triclinic ordered TaSb1.5As0.5 in P1, no. 1
functional: PET-MAD-S 1.6 (machine-learned potential)
ΔE_mix vs. C2/m TaAs2 and C2/m TaSb2: 3.459 meV/atom